| Crystal | Space group | System | Functional | Separation between the antimony atom and each of its 4 nearest zinc atoms [angstrom] | Force constant k of the Sb–Zn stretch (4 nearest Zn atoms) [eV/Å²] |
|---|---|---|---|---|---|
| ZnTe | F-43m | Sb on Te's site, charge -1 | hybrid DFT (HSE06) | 2.56 | 5.9 |